With r2SCAN+rVV10, we obtain for the reaction Ge-Ge + H2O → Ge-OH + H-Ge of one molecule with one Ge-Ge bond in amorphous GeSe (at one 2.65 Å bond picked for a low transition state, with the attacked Ge bonded to 2 Se and 2 Ge, and the leaving Ge to 2 Se and 2 Ge at angles of 99°, 108° and 140° to the bond, at the transition state) (remark: a learned potential made the glass; the highest of 2 saddles) a Bader charge of the attacked Ge of 0.76 e, a Bader charge of the leaving Ge of 0.38 e, a Bader charge of the molecule's O of -1.27 e and a Bader charge of the transferred H of 0.56 e.